strontium dioxide (Immm, #71), at 5 GPa by DD-r2SCANH => calculated lowest direct bandgap 6.189 eV
MoCoRh5In (Pmmm, #47) by HSEsol (remark: doubtful) => atomic volume 13.9 Å³/atom